Simulation summary

HSE06 gives a Si vacancy containing 3 extra H near the interface of an amorphous SiO2 film on amorphous InGaZnO4 (1.8 Å into the amorphous SiO2 from interface 1) (remark: one site in one model) a total spin magnetic moment (q = 0) of 1 μB and a Hirshfeld spin population of the most spin-polarized atom, O, charge state 0 of 0.92 μB.
r2SCAN gives interstitial H in amorphous In2O3 (in cells of 150 atoms) (mean over O sites bonded to 4 In) (remark: a learned potential made the glass; not checked against measurements) a relative site energy versus the average O site (q = +1) of 0.10 eV.
HSE06 predicts that H_As in ordered AlSb0.75As0.25 [P-43m] (an ordered alloy) (remark: a further charge may be stable) has a highest stable charge q of 2 e and a minimum stable charge state of -2 e.
BEEF-vdW on rescaled rev-vdW-DF2 geometries predicts that subsurface interstitial N under the Cu(111) surface (the most weakly bound atom of an adsorbed layer of 9.9 N atoms/nm² (5 per cell), with the others left on the surface, most stable site 2.15 to 4.3 Å deep) (remark: the same calculation in rev-vdW-DF2 missed its lab check on pure metals; the layer reconstructs the surface, and other reconstructions may be lower; metastable, as a structure with two adatoms bonded lies lower; reference state: metastable, as a structure with two adatoms bonded lies lower) has an energy relative to the N adatom of -0.90 eV.
r2SCAN+rVV10 gives initially bare Au(111), after adsorbing 20.6 Cl per nm² (0.87 nm² cell) (remark: a lower structure may exist; a rebuilt layer, which a real surface needn't reach) a mean net Bader charge on added Cl coordinated to 2 Au and lying more than 0.6 Å below at least one of them of -0.34 e and an average Cl-Au bond length for added Cl bonded to 2 Au (at least one of them more than 0.6 Å above the Cl) of 2.459 Å.
r2SCAN-D4//ωB97X-D3(BJ) predicts that the gas-phase oxidative addition Ir(C2H4)(acac) + CH4 → IrH(C2H4)(acac)(CH3) (acac: acetylacetonate) (remark: the same calculation in ωB97M-V missed its lab check on transition metals' reaction enthalpies) has an enthalpy change of the reaction at 298 K of -105.3 kJ mol⁻¹.
r2SCAN on HSE06 geometries predicts that the S_N-Mn_Ga complex in alpha-gallium nitride (charge +1, spin 2, about Cs symmetry, nucleus: S with 3 Ga at 2.24 to 2.26 Å and 1 Mn at 2.34 Å, part of the defect, 2.34 Å from the atom with the most spin) (remark: the isotropic part lacks core polarization) has an isotropic hyperfine parameter a for ³³S of 13.5 MHz and a ³³S anisotropic hf interaction constant b (A_parallel = a_iso + 2b) of 1.30 MHz.
r2SCAN+rVV10 gives a shorted metal-ferroelectric-metal structure of Pca2_1 Hf0.5Zr0.5O2(001) with Cu(111) as top and bottom electrodes (8 cation planes thick, ordered alloy, fcc Cu strained to fit the film, abrupt single-domain model, polarization counted from cubic fluorite, polarized from bottom to top, with one O moved from the film's outermost layer into the electrode at the bottom interface, one per 79 Å², neutral cell, planes counted from the interface that the polarization points away from) (remark: not checked against measurements; the moved atom left the layer that it was put in) an average Bader charge of the cations in cation plane 1 of 2.59 e, an average Bader charge of the cations in cation plane 2 of 2.67 e, an average Bader charge of the cations in cation plane 3 of 2.67 e, an average Bader charge of the cations in cation plane 4 of 2.68 e, an average Bader charge of the cations in cation plane 5 of 2.68 e and an average Bader charge of the cations in cation plane 6 of 2.68 e.
r2SCAN gives the O_i-Be_Si complex in 4H-silicon carbide (4H polytype, charge -1, Cs symmetry, local vibrational mode: the highest of 4, mainly a stretch of C-O) a mode KE fraction on one C (1.36 Å from defect O) of 0.58, a mode kinetic energy fraction on the defect O of 0.40 and an angle of the mode eigenvector to the crystallographic c axis at the defect's oxygen atom of 47 °.
r2SCAN+rVV10 gives the band of the symmetric B-Cl stretch of Cl bonded to B (mixed with the Si-B stretch of B bonded to two Cl and Si; motion of the slab's own bonds; the lower in wavenumber of 2 such; one mode per cell) at the reacting site after the step Si-H* + BCl3 → Si-BCl2* + HCl on Si(100)-(2×1):H with one H bonded to each Si of every dimer (1.2 nm² cell) (remark: not checked against measurements; the product may have lower forms; less sure, as it couples to atoms that were held) an IR intensity per cell from the dynamic dipole normal to the surface of 3.3 km/mol.
r2SCAN molecular dynamics gives the recoil ejection of S from the surface of initially bare Mo(110), then modified (added S: 1.2 per nm²) (kick along the outward normal to the S atom, which has 4 S-Mo bonds to the surface and is outermost, 0.84 nm² cell at 0 K, one trajectory after a recoil of 6.759 eV) an increase in potential energy at t = 8.59 fs of 1.20 eV, an increase in potential energy at t = 18.82 fs of 3.22 eV, an increase in potential energy at t = 32.4 fs of 4.84 eV, an increase in potential energy at t = 47.91 fs of 5.49 eV, an increase in potential energy at t = 72.15 fs of 6.01 eV and an increase in potential energy at t = 101.88 fs of 6.32 eV.
PBEsol on r2SCAN geometries gives the recoil ejection of HCl from the surface of initially bare amorphous HfO2, then modified (added HCl: 10.0 per nm²) (kick along the outward normal to the group HCl as a whole, which has no covalent bonds to the surface and whose Cl lies 1.31 Å below the highest atom, 1.19 nm² cell at 0 K) (remark: not checked against measurements; a learned potential made the glass) an energy required to fully detach neutral HCl without re-optimisation of either fragment of 0.38 eV.
r2SCAN predicts that vacancy-mediated migration of La in ditantalum nitride (Ta2N) [P-31m] (on Ta's site, paired with a vacancy of Ta) has a Bader atomic charge of lanthanum in the transition-state configuration of 1.13 e, a La magnetic moment at the saddle point of 0 μB, a defect relaxation volume in the saddle-point configuration of 9.8 Å3, a nearest lanthanum-nitrogen distance at the transition state of 2.37 Å and a nearest lanthanum-tantalum distance at the transition state of 2.98 Å.
r2SCAN with HSE06 band edges predicts that Ru_Sc in C-type scandium oxide (on the 8a site with 6 O neighbours at a mean 2.12 Å) (remark: less sure for a partly filled d or f shell; a charge may not be stable; the host's gap may be too narrow) has a (-1/-4) charge transition level above the VBM of 5.40 eV and a (-1/-4) charge transition level below the CBM of 0.29 eV.
r2SCAN predicts that an In atom (bonded to 6 O; 3.53 Å from the defect) at an O vacancy (charge 0; the missing O was bonded to 2 In and 1 Ga; nearest metals Ga at 1.6 Å, In at 1.8 Å, In at 2.5 Å, In at 3.3 Å and In at 3.5 Å) in amorphous oxide with a metal composition of In:Ga:Zn = 4:1:1 (remark: not checked against measurements; a learned potential made the glass; with the core hole its sign may differ) has an In 1s BE shift (initial state only) vs. mean In BE of the defect-free film of -0.15 eV and a defect-induced initial-state shift in the In 1s binding energy of the same atom of -0.12 eV.
r2SCAN gives In2O3:Ce (Ia-3, [Ce] = 9.5×10²⁰ cm⁻³, 3.12% of In sites) (periodic array of neutral dopants, site beside 6 O, at the undoped r2SCAN lattice, site symmetry 2, no spin-orbit coupling) (remark: not checked against measurements; another form is close in energy, and other methods may prefer it; dopant states pin the Fermi level, so the carrier count is an estimate) a Fermi energy measured from the bottom of the conduction band for rigid filling of the undoped host bands with as many electrons of 0.798 eV and a g(EF) of the undoped host in the rigid-band model at equal electron concentration of 1e+21 per eV per cm³.
r2SCAN-D4/SMD//B3LYP-D4 predicts that the splitting of the silicon model compound SiF3-SiH3 at the Si-Si bond by the NH2O⁻ anion in water (3 further explicit waters, etchant at 1 mol/L, associative path) (remark: this method missed its lab check) has a ΔG‡(25 °C, largest rise from reactants or any earlier minimum) of 40.3 kJ mol⁻¹ and a log10 k (Eyring, per bond, k in s⁻¹, 25 °C, 1 M etchant) of 5.7.
r2SCAN with a full core hole gives an O atom (neighbours Ga at 1.81 Å (which has 4 O), Ga at 1.86 Å (4 O), In at 2.12 Å (6 O); 2.06 Å from the defect) at an O vacancy (charge +2; the missing O was bonded to 1 In and 2 Ga; nearest metals Ga at 2.3 Å, Ga at 2.4 Å, In at 2.6 Å, Zn at 2.8 Å and Ga at 3.1 Å) in amorphous oxide with a metal composition of In:Ga:Zn = 2:3:1 (1 eV broadening, energy scale calibrated to ZnO's measured peak) (remark: not checked against measurements; a learned potential made the glass; includes a lasting rearrangement of the glass) an O K-edge absorption intensity at the top of peak 1 of 3 (as a cross section) of 1.46 Mb, an O K-edge absorption cross section at the 2nd of 3 peaks of 0.65 Mb and a maximum cross-section of the 3rd of 3 peaks in the O K-edge absorption spectrum of 0.42 Mb.
PBE0-D3(BJ)/SMD//B3LYP-D4 with no outer waters gives the aqueous conversion of [WO(C4H4O6)(OH)(H2O)] (distorted square pyramidal, doublet, ligand bound by 1 alcohol O and 1 carboxyl O, protonated at alcohol O and carboxyl O) to [W(C4H4O6)(OH)3(H2O)] (octahedral, doublet, ligand bound by 1 alcohol O and 1 carboxyl O, protonated at alcohol O and carboxyl O) (balanced by liquid water; ligand, in any protonation state: L-tartrate) (remark: not checked against measurements) a standard free energy change ΔG° at 25 °C of 19.1 kJ mol⁻¹.
r2SCAN+rVV10 gives the band of the Si-O stretch of OH bonded to Si (mixed with the bend of OH bonded to Si; motion of the slab's own bonds; the higher in wavenumber of 2 such; 2 modes per cell) at the reacting site after the step O-SiMe3* + AlMe2(OiPr) → O-AlMe(OiPr)* + SiMe4 (earlier: SiMe3(NMe2) binds at O-H and loses NMe2 as HNMe2) on α-cristobalite SiO2(101) surface with 4.9 single silanol groups per nm² (1.6 nm² cell) (remark: the product may have lower forms) an average bond length for the stretching mode of 1.609 Å, a Cartesian force constant of the bonded pair projected onto the bond axis of 29.1 eV/Å² and a proportion of the band due to the named motion of 53 %.
r2SCAN+rVV10 predicts that Mg-Si co-doped wurtzite GaN with 8.33% Mg and 8.33% Si on the cation sites ((0001) film at +2% biaxial strain, one quasi-random Ga40Mg4Si4N48 cell) has a mean Born effective charge of N, ⊥ c of -2.64 e and a Z*33(N), mean, with axis 3 along c of -2.75 e.
r2SCAN with HSE06 band edges gives N_O in rhombohedral barium titanate [R3m] (remark: a charge may not be stable; the host's gap is unsure; this method missed its lab check) a (+1/0) charge transition level above the VBM of 1.54 eV, a (+1/0) charge transition level below the CBM of 2.41 eV, a (0/-1) charge transition level above the VBM of 1.67 eV and a (0/-1) charge transition level below the CBM of 2.29 eV.
DD-r2SCAN predicts that the W_Hf-Ga_Hf complex in ordered Hf0.5Zr0.5O2 [Pc] (an ordered alloy, in its lowest form at each charge) (remark: not checked against measurements) has a (+1/0) charge transition level above the VBM of 3.62 eV, a pressure coefficient of the energy separation from the VBM up to the (+1/0) level of 5 meV/GPa and a d[EC − ε(+1/0)]/dP of 8 meV/GPa.
harmonic transition-state theory on optB88-vdW//rev-vdW-DF2 predicts that the dissociation of adsorbed HCOOH to adsorbed HCO and OH on the Ru(0001) surface with PF3 preadsorbed at a coverage of 2.9 nm⁻² (1.02 nm² cell) (remark: the same calculation in rev-vdW-DF2 missed its lab check on clean surfaces' barriers) has a decadic logarithm of the forward rate coefficient in s⁻¹ at 200 °C of 8.2, a decadic logarithm of the forward rate coefficient in s⁻¹ at 300 °C of 8.9, a decadic logarithm of the forward rate coefficient in s⁻¹ at 400 °C of 9.4 and a log10 of the reverse rate coefficient in s⁻¹ per surface site at 300 °C, for unit coverages of the reacting species of 5.8.
harmonic transition-state theory on r2SCAN+rVV10//rev-vdW-DF2 predicts that SiH3Cl* → SiH3* + Cl* on Ni/Si-terminated NiSi(111) with 8.6 preadsorbed CO per nm² (1.16 nm² cell) (remark: the same calculation in rev-vdW-DF2 missed its lab check on clean surfaces' barriers; the barrier may be too high, as the path starts above the reactants' lowest state; the surface itself rearranges; the layer rearranges into a higher form than its reference, and a lower one may exist) has a log10 of the reactive uptake coefficient at 300 °C, excluding site blocking by the layer of -20.6.
r2SCAN on r2SCAN+rVV10 geometries predicts that an F atom (in C5HF6O2; bonded to C; one of 6 alike) of reacted hexafluoroacetylacetone (enol) (split into C5HF6O2 (on Ta) and H (on Ta)) on bare θ-TaN(0001), ending in Ta (coverage 1.12 per nm²) (remark: the surface is metastable, as it has a lower form; other products may be lower) has a Bader effective charge of fluorine in the ground state of -0.68 e, a Bader charge on core-ionised F, counting the hole's positive charge of 0.03 e, an extra electrons in the adsorbate's Bader volumes with the core hole relative to the ground state (overestimate of charge transfer) of 0.47 and a peak-to-peak variation of the initial-state fluorine 1s shift among like atoms of 0.24 eV.
r2SCAN+rVV10 gives a top Ag atom (originally bonded to 4 Cl) carrying 1 I (the surface has 1 Cl fewer) on AgCl(100) slab (1.81 nm² cell) (remark: the whole slab distorted, so it may not be the real surface) an atoms-in-molecules (AIM) Bader charge of Ag of 0.57 e, a displacement of the Ag atom away from the surface of -0.02 Å, a d_min(Ag–surface) of 2.60 Å and a number of unbroken bonds between the Ag atom and the surface of 4.
HSE06 gives a near-interfacial C_i defect in the SiO2-on-4H-SiC(1-100) structure (0.9 Å into the 4H-SiC from interface 1, bonded to 3 C at charge +2, bonded to 3 C + 1 Si at charge -2) (remark: one site in one model; includes a wider rearrangement of the stack; the defect moves or rebonds away from this site; this method missed its lab check) a vertical (+1 → 0) level relative to the valence band maximum of 4H-SiC of 2.07 eV, a Franck-Condon relaxation energy in charge state 0 after the vertical transition from +1 of 0.49 eV, a vertical (0 → +1) level relative to the valence band maximum of 4H-SiC of 0.64 eV, a Franck-Condon relaxation energy in charge state +1 after the vertical transition from 0 of 0.95 eV and a configuration coordinate displacement ΔQ for the +1/0 transition of 2.2 amu^½ Å.
rev-vdW-DF2 gives HCO on the Al/Cu-terminated η2-CuAl(001) surface, with a the longest and b the shortest cell axis a Bader net charge Q_ads of -1.14 e, a work function shift on adsorption at 1 adsorbate per 1.23 nm² of 0.07 eV and a top harmonic vibrational frequency of the adsorbed species of 2862 1/cm.
PBE0-D3(BJ) on r2SCAN+rVV10 geometries predicts that one NO molecule in amorphous SiO2 with one OH group to six Si (modelled as Si36O75H6) (at one cell's lowest site, centred 3.19 Å from the nearest atom of the undisturbed glass, closest contact N to O 2.99 Å) (remark: not checked against measurements; the glass is a bond-switching model; the search can miss sites where the gas takes an electron or reacts) has an energy of solution from the gas phase (negative if energetically favourable) of -0.30 eV.
PW6B95-D3(BJ)//ωB97X-D3(BJ) predicts that the reactant complex (RC) of the protolysis Ta(CH3O)(CH3)3Cl(g) + CH3OH(g) → Ta(CH3O)2(CH3)3(g) + HCl(g) (singlet) (remark: not checked against measurements) has a relative enthalpy at 298 K (vs. separated reactants) of -25.7 kJ mol⁻¹.
r2SCAN + T-matrix and Boltzmann transport predicts that N on O's site in alpha-Ga2O3 [R-3c] (charge +5, N relaxed off the site, like an interstitial beside a vacancy, no free-carrier scattering, 1e20 defects/cm³, averaged over directions) (remark: this method missed its lab check on dopants that give free carriers; the defect's scattering is probably a little low) has a phonon thermal conductivity at room temperature with mean free paths limited to 20 nm by boundary scattering of 4.35 W/(m K), a phonon thermal conductivity at room temperature with mean free paths limited to 100 nm by boundary scattering of 5.92 W/(m K) and a phonon thermal conductivity at room temperature with mean free paths limited to 1000 nm by boundary scattering of 8.37 W/(m K).